Calculated properties

Zinc incorporated on the gallium sublattice (ZnGa) in ordered Ga0.5Al0.5As [P-3m1] (1 in 9) was studied in optB88-vdW (remark: doubtful: it includes the strain energy of another functional's geometry), where its substitutional energy equals 0.12 eV.